DFT results

formula  case  method  remark  result
F_i in a-In-Zn-O (In:Zn = 1:2)  mean over sites  HSE06 (relaxed in HSE06) + transition-state theory with r2SCAN prefactors  a learned potential made the glass; not checked against measurements; a lower hop is often missed; one hop doesn't show how mobile it is  log₁₀(k/s⁻¹) for the lowest-barrier F hop to another site, q = -1, 100 °C -0.2; log₁₀(k/s⁻¹) for the lowest-barrier F hop to another site, q = -1, 250 °C 3.6; log₁₀(k/s⁻¹) for the lowest-barrier F hop to another site, q = -1, 400 °C 5.6
one Co adatom on strained Ag(111) (ε$_{xx}$ = ε$_{yy}$ = +3%)  -  transition-state theory on PBEsol with r2SCAN+rVV10's prefactor  not checked against measurements; only a scale, as the barrier is under 3 kT  per-path rate constant for hopping in the lowest-barrier direction at 25 °C 2.2e+11 s⁻¹; per-path rate constant for hopping in the lowest-barrier direction at 100 °C 3.5e+11 s⁻¹; per-path rate constant for hopping in the lowest-barrier direction at 250 °C 6e+11 s⁻¹; per-path rate constant for hopping in the lowest-barrier direction at 400 °C 8e+11 s⁻¹